Calculated properties

Task: estimate the r²SCAN result for La5Mg2Ru3 in I213.
Answer: Bader volume averaged over La sites 25.6 Å3, Bader volume averaged over Mg sites 10.1 Å3 and Bader volume averaged over Ru sites 35.7 Å3

Task: estimate the r²SCAN result for the Mössbauer hyperfine parameters of 121Sb in orthorhombic Ba$_{4}$AlSbO$_{8}$ in Cmmm, #65.
Answer: Sb isomer shift δ (vs. InSb) 7.89 mm/s, Sb quadrupole interaction eQV_zz 2.56 mm/s, principal EFG component V$_{zz}$ at the Sb site -5.83 ×10²¹ V/m² and (V$_{xx}$ − V$_{yy}$)/V$_{zz}$ at the Sb site 0.04

Q: What does r²SCAN give for orthorhombic NbV$_{6}$Mo in Amm2, #38?
A: The net spin moment is 0.00 μ_B/atom.

Task: estimate the r2SCAN+rVV10 result for rhombohedral Ba$_{3}$MnThS$_{6}$ in R$\bar{3}$c, #167.
Answer: average partial charge on barium by Bader partitioning 1.48 e, average partial charge on manganese by Bader partitioning 1.24 e, average partial charge on thorium by Bader partitioning 2.30 e and average partial charge on sulfur by Bader partitioning -1.33 e

Task: estimate the r²SCAN result for orthorhombic LaAg$_{2}$Zn in Cmcm, #63.
Answer: ħω_p (intraband, unscreened) 4.41 eV, minimum unscreened plasma energy over polarizations 4.35 eV, lowest plasmon frequency 10.17 eV, plasmonic FOM (−Re ε/Im ε) at 633 nm 0.93, solar absorptance α$_{s}$ (opaque) 31 % and daylight transmission at 10 nm thickness 37 %

Q: What does r²SCAN give for cubic ScHfNiCu in F$\bar{4}$3m, #216?
A: The number of 3d electrons per scandium atom in filled states is 1.9, the centre of gravity of the occupied Sc 3d states with respect to the Fermi energy is -2.34 eV, the number of 5d electrons per hafnium atom in filled states is 3.2, the centre of gravity of the occupied Hf 5d states with respect to the Fermi energy is -2.43 eV, the number of 3d electrons per nickel atom in filled states is 8.8 and the centre of gravity of the occupied Ni 3d states with respect to the Fermi energy is -2.24 eV.

Task: estimate the r²SCAN result for ZrCuIn2 in P4/mmm.
Answer: shortest Cu–In bond length 3.00 Å and shortest Zr–In bond length 3.00 Å

Q: What does r²SCAN give for Sr2CuZn3 in Fmmm?
A: The average partial charge on strontium by Bader partitioning is 1.35 e, the average partial charge on copper by Bader partitioning is -0.77 e and the average partial charge on zinc by Bader partitioning is -0.64 e.

Task: estimate the r²SCAN result for orthorhombic TaRhPt$_{2}$ in Amm2, #38.
Answer: ΔE$_{f}$ -0.73 eV per atom

Task: estimate the r2SCAN+rVV10 result for monoclinic C$_{4}$H$_{12}$AlLi in P2$_{1}$/c, #14.
Answer: conduction-band effective mass 0.57 mₑ

Q: What does HSE06 give for monoclinic BiGa$_{2}$O$_{2}$(AsO$_{4}$) in C2/c, #15?
A: The calculated direct gap E$_{g}$^dir is 3.44 eV, the calculated band gap including spin-orbit coupling is 3.21 eV and the calculated direct gap E$_{g}$,dir with spin-orbit coupling included is 3.21 eV.

Q: What does r²SCAN give for orthorhombic Y$_{2}$AgSn in Amm2, #38?
A: The N(E$_{F}$) is 0.50 per eV per atom.